Computed values

the reaction cyclo[C(CHC)CHCHCHCHCH]* + O* → cyclo[C(CHC)CHCCHCHCH]* + OH* on Ru(0001) | rev-vdW-DF2 (remark: not checked against measurements) | ΔE_rxn (species adsorbed separately) 1.03 eV
surface reaction MoCl4(ads) + AlH2(ads) → AlH2Cl(ads) + MoCl3(ads) on Mo(110) | RPBE//rev-vdW-DF2 (remark: this method puts whole depositions too far uphill) | ΔE_rxn (species adsorbed separately) -0.06 eV